crystal & system & functional & remark & electronic energy of the transition state relative to the separated reactants (Ge-O forms, H-O forms, Ge-H breaks and O-O breaks) [kJ/mol] \\
\hline
aqueous HCl-assisted H2O2 oxidation of the Ge-H bond of GeH2(SiH3)-H, a cluster model for SiGe & one-step oxidation mechanism, with 3 additional explicit waters, etchant as a preformed complex at 1 M & ωB97M-V/SMD//B3LYP-D4 & this method missed its lab check; probably too high, as this functional overestimates saddles with a long O-O bond & 94.4 \\